Simulation summary

amorphous SiO2 with 4.1 OH per nm², carrying the product of O-H* + Ru(EtCp)(dmpd) → O-Ru(EtCp)* + Hdmpd, reaction Ru(EtCp)* + H2 → RuH* + EtCpH, 1.45 nm² cell, gas at 10 Pa | transition-state theory on optB88-vdW//r2SCAN+rVV10 (remark: not checked against measurements; a structure isn't fully relaxed; one patch of a glass that a learned potential made; the precursor's own reaction is doubtful; the reference surface isn't in its lowest form; the reference surface relaxed to a lower form; the slab has a lower form; with estimated vibrations) | Arrhenius activation energy of the gaseous product's desorption step, 250 °C 3.81 eV | 250 °C desorption rate constant of the gaseous product, as log10(k/s⁻¹) -17.4